When an O atom (bonded to 1 In, 2 Ga and 1 Zn; 3.48 Å from the defect) at an O vacancy holding one H (charge +1; as H on metal; the missing O was bonded to 2 In and 1 Ga; nearest metals In at 2.0 Å, Ga at 2.0 Å, In at 2.1 Å, Ga at 3.0 Å and In at 3.5 Å) in amorphous InGaZnO4 of low density (5.24 g/cm³) is calculated with r2SCAN (remark: not checked against measurements; a learned potential made the glass; without the cell's charged background, about 0.2 eV higher per unit of positive charge; with the core hole its sign may differ), the initial-state O 1s core-level binding energy shift relative to the O average in the defect-free film is 0.28 eV and the change in the atom's initial-state O 1s binding energy on introducing the defect is -0.27 eV.